First-principles data

crystal	symmetry	theory	remark	enthalpy of mixing ΔH_mix from the Fm-3m end members GaN and GaAs [meV atom⁻¹]
Ga8As5N3	I4/mmm	r2SCAN	doubtful: the cell and its end members may not have kept one structure	438.2
Ga8AsN7	Fm-3m	HSE06	doubtful: it includes the strain energy of another functional's geometry	310.6